[HSE06 with spin–orbit coupling] Ag₂GaBS₄ in I4̄, no. 82, CB electrons: Seebeck coefficient at 300 K (doping 1e+18 per cm³) = -303 μV/K, Seebeck coefficient at 300 K (doping 1e+19 per cm³) = -128 μV/K, Seebeck coefficient at 300 K (doping 1e+20 per cm³) = -34 μV/K